Simulation summary

trigonal IrSF [P3m1], holes by HSE06 + SOC → Seebeck coefficient at 900 K and a carrier concentration of 1e+18 cm⁻³ 680 μV K⁻¹, Seebeck coefficient at 900 K and a carrier concentration of 1e+19 cm⁻³ 482 μV K⁻¹, Seebeck coefficient at 900 K and a carrier concentration of 1e+20 cm⁻³ 288 μV K⁻¹, Seebeck coefficient at 900 K and a carrier concentration of 1e+21 cm⁻³ 124 μV K⁻¹
rhombohedral Al2SnO(BO3)2 [R32], electrons by HSE06 + SOC → Seebeck coefficient at 900 K and a carrier concentration of 1e+18 cm⁻³ -786 μV K⁻¹, Seebeck coefficient at 900 K and a carrier concentration of 1e+19 cm⁻³ -588 μV K⁻¹, Seebeck coefficient at 900 K and a carrier concentration of 1e+20 cm⁻³ -389 μV K⁻¹, Seebeck coefficient at 900 K and a carrier concentration of 1e+21 cm⁻³ -190 μV K⁻¹
β-tin tetraborate, electrons by HSE06 + SOC → Seebeck coefficient at 900 K and a carrier concentration of 1e+18 cm⁻³ -586 μV K⁻¹, Seebeck coefficient at 900 K and a carrier concentration of 1e+19 cm⁻³ -388 μV K⁻¹, Seebeck coefficient at 900 K and a carrier concentration of 1e+20 cm⁻³ -200 μV K⁻¹, Seebeck coefficient at 900 K and a carrier concentration of 1e+21 cm⁻³ -53 μV K⁻¹
trigonal CaSnTeO6 [P-31c], electrons by HSE06 + SOC → Seebeck coefficient at 900 K and a carrier concentration of 1e+18 cm⁻³ -529 μV K⁻¹, Seebeck coefficient at 900 K and a carrier concentration of 1e+19 cm⁻³ -333 μV K⁻¹, Seebeck coefficient at 900 K and a carrier concentration of 1e+20 cm⁻³ -154 μV K⁻¹
monoclinic Ba2Zn2P2O [C2/m], holes by r²SCAN + SOC (remark: The undoped crystal's own electrons and holes change the coefficient by 10 μV/K or more up to 10¹⁸ per cm³ at 900 K, and the second set's often at heavier doping and lower temperature too. Those values hang on the gap, and on giving electrons and holes the same relaxation time. r2SCAN usually makes a gap too narrow. HSE06 gives these bands a gap of 1.61 eV) → Seebeck coefficient at 900 K and a carrier concentration of 1e+18 cm⁻³ 725 μV K⁻¹, Seebeck coefficient at 900 K and a carrier concentration of 1e+19 cm⁻³ 543 μV K⁻¹, Seebeck coefficient at 900 K and a carrier concentration of 1e+20 cm⁻³ 347 μV K⁻¹, Seebeck coefficient at 900 K and a carrier concentration of 1e+21 cm⁻³ 159 μV K⁻¹
trigonal MgBe2As2 [P-3m1], electrons by HSE06 + SOC → Seebeck coefficient at 900 K and a carrier concentration of 1e+18 cm⁻³ -506 μV K⁻¹, Seebeck coefficient at 900 K and a carrier concentration of 1e+19 cm⁻³ -344 μV K⁻¹, Seebeck coefficient at 900 K and a carrier concentration of 1e+20 cm⁻³ -162 μV K⁻¹
cubic Ba8SrB6N12 [Pm-3m], electrons by r²SCAN + SOC → Seebeck coefficient at 900 K and a carrier concentration of 1e+18 cm⁻³ -685 μV K⁻¹, Seebeck coefficient at 900 K and a carrier concentration of 1e+19 cm⁻³ -487 μV K⁻¹, Seebeck coefficient at 900 K and a carrier concentration of 1e+20 cm⁻³ -298 μV K⁻¹, Seebeck coefficient at 900 K and a carrier concentration of 1e+21 cm⁻³ -136 μV K⁻¹
monoclinic CuH10C10P2O2I [C2], holes by r²SCAN + SOC → Seebeck coefficient at 900 K and a carrier concentration of 1e+18 cm⁻³ 681 μV K⁻¹, Seebeck coefficient at 900 K and a carrier concentration of 1e+19 cm⁻³ 483 μV K⁻¹, Seebeck coefficient at 900 K and a carrier concentration of 1e+20 cm⁻³ 283 μV K⁻¹, Seebeck coefficient at 900 K and a carrier concentration of 1e+21 cm⁻³ 74 μV K⁻¹
rhombohedral Tl6TeO12 [R-3], electrons by HSE06 + SOC → Seebeck coefficient at 900 K and a carrier concentration of 1e+18 cm⁻³ -353 μV K⁻¹, Seebeck coefficient at 900 K and a carrier concentration of 1e+19 cm⁻³ -203 μV K⁻¹, Seebeck coefficient at 900 K and a carrier concentration of 1e+20 cm⁻³ -68 μV K⁻¹
tetragonal Sr4Bi2O [I4mm], holes by r²SCAN + SOC (remark: The undoped crystal's own electrons and holes change the coefficient by 10 μV/K or more up to 10¹⁸ per cm³ at 900 K, and the second set's often at heavier doping and lower temperature too. Those values hang on the gap, and on giving electrons and holes the same relaxation time. r2SCAN usually makes a gap too narrow. HSE06 gives these bands a gap of 0.88 eV) → Seebeck coefficient at 900 K and a carrier concentration of 1e+18 cm⁻³ 453 μV K⁻¹, Seebeck coefficient at 900 K and a carrier concentration of 1e+19 cm⁻³ 366 μV K⁻¹, Seebeck coefficient at 900 K and a carrier concentration of 1e+20 cm⁻³ 184 μV K⁻¹, Seebeck coefficient at 900 K and a carrier concentration of 1e+21 cm⁻³ 51 μV K⁻¹
Ag2MgGeS4 [I-4], holes by HSE06 + SOC → Seebeck coefficient at 900 K and a carrier concentration of 1e+18 cm⁻³ 816 μV K⁻¹, Seebeck coefficient at 900 K and a carrier concentration of 1e+19 cm⁻³ 617 μV K⁻¹, Seebeck coefficient at 900 K and a carrier concentration of 1e+20 cm⁻³ 419 μV K⁻¹, Seebeck coefficient at 900 K and a carrier concentration of 1e+21 cm⁻³ 221 μV K⁻¹
cubic In4AsP3 [P-43m], holes by r²SCAN + SOC (remark: The undoped crystal's own electrons and holes change the coefficient by 10 μV/K or more up to 10¹⁸ per cm³ at 900 K, and the second set's often at heavier doping and lower temperature too. Those values hang on the gap, and on giving electrons and holes the same relaxation time. r2SCAN usually makes a gap too narrow. HSE06 gives these bands a gap of 1.10 eV) → Seebeck coefficient at 900 K and a carrier concentration of 1e+18 cm⁻³ 562 μV K⁻¹, Seebeck coefficient at 900 K and a carrier concentration of 1e+19 cm⁻³ 474 μV K⁻¹, Seebeck coefficient at 900 K and a carrier concentration of 1e+20 cm⁻³ 284 μV K⁻¹, Seebeck coefficient at 900 K and a carrier concentration of 1e+21 cm⁻³ 121 μV K⁻¹
TaFeP [Pnma], holes by r²SCAN + SOC (remark: The undoped crystal's own electrons and holes change the coefficient by 10 μV/K or more up to 10²¹ per cm³ at 300 K, up to 10²¹ at 600 K and up to 10²¹ at 900 K, and the second set's often at heavier doping and lower temperature too. Those values, of which some even have their sign reversed, hang on the overlap, and on giving electrons and holes the same relaxation time. r2SCAN can close a real gap. HSE06 gives these bands no gap) → Seebeck coefficient at 900 K and a carrier concentration of 1e+18 cm⁻³ -3 μV K⁻¹, Seebeck coefficient at 900 K and a carrier concentration of 1e+19 cm⁻³ -3 μV K⁻¹, Seebeck coefficient at 900 K and a carrier concentration of 1e+20 cm⁻³ -3 μV K⁻¹, Seebeck coefficient at 900 K and a carrier concentration of 1e+21 cm⁻³ 1 μV K⁻¹
BaSO4 [Pnma], electrons by HSE06 + SOC → Seebeck coefficient at 900 K and a carrier concentration of 1e+18 cm⁻³ -556 μV K⁻¹, Seebeck coefficient at 900 K and a carrier concentration of 1e+19 cm⁻³ -360 μV K⁻¹, Seebeck coefficient at 900 K and a carrier concentration of 1e+20 cm⁻³ -181 μV K⁻¹, Seebeck coefficient at 900 K and a carrier concentration of 1e+21 cm⁻³ -89 μV K⁻¹
K2NiF4-type Rb2MgF4 [I4/mmm], electrons by r²SCAN + SOC → Seebeck coefficient at 900 K and a carrier concentration of 1e+18 cm⁻³ -551 μV K⁻¹, Seebeck coefficient at 900 K and a carrier concentration of 1e+19 cm⁻³ -354 μV K⁻¹, Seebeck coefficient at 900 K and a carrier concentration of 1e+20 cm⁻³ -170 μV K⁻¹
orthorhombic BaLaCuSe3 [Cmcm], holes by r²SCAN + SOC → Seebeck coefficient at 900 K and a carrier concentration of 1e+18 cm⁻³ 723 μV K⁻¹, Seebeck coefficient at 900 K and a carrier concentration of 1e+19 cm⁻³ 528 μV K⁻¹, Seebeck coefficient at 900 K and a carrier concentration of 1e+20 cm⁻³ 333 μV K⁻¹, Seebeck coefficient at 900 K and a carrier concentration of 1e+21 cm⁻³ 163 μV K⁻¹